First-principles data

r²SCAN on r²SCAN+rVV10 geometries predicts that the reaction Ge-Ge + NH3 → Ge-NH2 + H-Ge of one molecule with one Ge-Ge bond in a-GeSe (representative site, Ge–Ge bond 2.6 Å, attacked Ge bound to 3 Se and 1 Ge, leaving Ge bound to 2 Se and 1 Ge at 94° and 103° to the bond) (remark: the same calculation in r2SCAN+rVV10 missed its lab check on reaction energies; a learned potential made the glass; the attacked bond doesn't fully break) has an energy change on reaction, starting from the free gas and the gas-free glass (negative when favoured) of 1.82 eV.